DFT results

We ran HISS on Ge3Se4SiTh4 (C2/m, no. 12) and found that its density of electronic states g(E) within roughly 0.4 eV on either side of the Fermi level is 0.123 states/eV per atom. When LaCoNiAs2 (F222) is calculated with HSE06, the density of electronic states g(E) within roughly 0.4 eV on either side of the Fermi level is 0.338 states/eV per atom, the spin polarisation near the Fermi level is -2.41 % and the largest local magnetic moment (spin contribution) is 1.844 Bohr magnetons. When TaVCu6Zn4 (I4/mmm) (at 15 GPa) is calculated with SOGGA, the density of electronic states g(E) within roughly 0.4 eV on either side of the Fermi level is 0.452 states/eV per atom. We ran r2SCAN on the Ca-Co-Pt compound Ca2CoPt3 (C2/m, no. 12) and found that its density of electronic states g(E) within roughly 0.4 eV on either side of the Fermi level is 0.529 states/eV per atom, its modulus of rigidity (Hill average) is 56.66 GPa, its E_VRH is 148.0 GPa, its largest local magnetic moment (spin contribution) is 1.954 Bohr magnetons, its Poisson's ratio (Voigt–Reuss–Hill average) is 0.306 and its longitudinal wave velocity of the polycrystalline aggregate is 4.265 km s⁻¹. When the Ti-Nb-Pd compound Ti3NbPd8 (C2/m, no. 12) is calculated with LDA (VWN), the density of electronic states g(E) within roughly 0.4 eV on either side of the Fermi level is 0.653 states/eV per atom. We ran r2SCAN+rVV10 on Se4SnTe4W3 (Pmm2, no. 25) (on the lattice of W3VSe4Te4) and found that its density of electronic states g(E) within roughly 0.4 eV on either side of the Fermi level is 0.366 states/eV per atom. When AgMgO6Se2 (C2/m, no. 12) is calculated with rMS-RPBEl, the density of electronic states g(E) within roughly 0.4 eV on either side of the Fermi level is 0.206 states/eV per atom. We ran r2SCAN+SOC on PdCuZn2 (Pmmn) and found that its density of electronic states g(E) within roughly 0.4 eV on either side of the Fermi level is 0.298 states/eV per atom. When Ca4Ga2Ir3RuSi2 (Fmm2, no. 42) is calculated with r2SCAN, the density of electronic states g(E) within roughly 0.4 eV on either side of the Fermi level is 0.361 states/eV per atom, the maximum zone-centre vibrational frequency of the computational cell is 383.7 cm-1 and the ΔH_mix relative to Ca2Ir2GaSi (P4mm) and Ca2Ru2GaSi (P4mm) is -13.31 meV per atom. When tantalum niobium nitride (TaNb2N3) (P63/mmc, no. 194) is calculated with HISS, the density of electronic states g(E) within roughly 0.4 eV on either side of the Fermi level is 0.137 states/eV per atom. When Co3Ga3Mn3Nb2Ta (Imm2, no. 44) is calculated with PBEsol, the density of electronic states g(E) within roughly 0.4 eV on either side of the Fermi level is 0.564 states/eV per atom, the modulus of rigidity (Hill average) is 110.1 GPa, the E_VRH is 284.7 GPa, the maximum zone-centre vibrational frequency of the computational cell is 288.9 cm-1, the ΔH_mix relative to TaMnCoGa (F-43m) and NbMnCoGa (F-43m) is -0.223 meV per atom and the Poisson's ratio (Voigt–Reuss–Hill average) is 0.293. When AlB2-type B2Mn (P6/mmm, no. 191) is calculated with LDA, the density of electronic states g(E) within roughly 0.4 eV on either side of the Fermi level is 0.308 states/eV per atom and the largest local magnetic moment (spin contribution) is 2.177 Bohr magnetons. When it is measured, the ordered moment is 2.6 μB (for Mn, 77 K). We ran r2SCAN on In4Sb3N (P-43m) and found that its density of electronic states g(E) within roughly 0.4 eV on either side of the Fermi level is 0.360 states/eV per atom and its ΔH_mix relative to InSb (F-43m) and InN (F-43m) is 216.6 meV per atom. We ran TM on manganese palladium bismuth antimonide (Mn4Pd4BiSb3) (P-43m, no. 215) (remark: doubtful) and found that its density of electronic states g(E) within roughly 0.4 eV on either side of the Fermi level is 0.291 states/eV per atom. When hafnium molybdenum selenide (HfMo4Se10) (P-3m1, no. 164) is calculated with r2SCAN+rVV10, the density of electronic states g(E) within roughly 0.4 eV on either side of the Fermi level is 0.538 states/eV per atom. We ran HSE06 on the Ta-Mo-W compound Ta10MoW (C2/m, no. 12) (+1.5% biaxial strain in the (001) plane) and found that its density of electronic states g(E) within roughly 0.4 eV on either side of the Fermi level is 0.901 states/eV per atom, its strain energy is 5.840 meV per atom and its mean biaxial stress (tension positive) is 3.155 GPa. We ran PBEsol on the Ta-Ir-Rh-Zn compound TaIrRhZn (Imm2, no. 44) and found that its density of electronic states g(E) within roughly 0.4 eV on either side of the Fermi level is 0.307 states/eV per atom. We ran r2SCAN-L on PbS2Se2Ti (P3m1, no. 156) and found that its density of electronic states g(E) within roughly 0.4 eV on either side of the Fermi level is 0.293 states/eV per atom. We ran r2SCAN+rVV10 on Zr2MnCo6Sn3 (Immm) and found that its density of electronic states g(E) within roughly 0.4 eV on either side of the Fermi level is 0.303 states/eV per atom, its spin polarisation near the Fermi level is 60.13 % and its largest local magnetic moment (spin contribution) is 3.618 Bohr magnetons. When V2Ir3In (P4/mmm) is calculated with LDA, the density of electronic states g(E) within roughly 0.4 eV on either side of the Fermi level is 0.893 states/eV per atom. We ran HSE06 on the Nb-V-Zn compound Nb3V2Zn (Cmmm, no. 65) (remark: doubtful: it relaxed to a cell whose proportions differ from the given one's by over 8%) and found that its density of electronic states g(E) within roughly 0.4 eV on either side of the Fermi level is 0.746 states/eV per atom, its maximum zone-centre vibrational frequency of the computational cell is 278.6 cm-1 and its ΔH_mix relative to V5Zn (Cmmm) and Nb5Zn (Cmmm) is 19.56 meV per atom. When lanthanum bismuth selenide (La6BiSe12) (R-3, no. 148) is calculated with HISS, the density of electronic states g(E) within roughly 0.4 eV on either side of the Fermi level is 0.118 states/eV per atom. We ran rVV10 on WNbS2Se2 (Amm2) and found that its density of electronic states g(E) within roughly 0.4 eV on either side of the Fermi level is 0.498 states/eV per atom and its maximum zone-centre vibrational frequency of the computational cell is 377.0 cm-1. When the Ca-Au-Li compound CaAuLi (Cm, no. 8) is calculated with OFR2 (remark: doubtful: the cell isn't fully relaxed), the density of electronic states g(E) within roughly 0.4 eV on either side of the Fermi level is 0.479 states/eV per atom.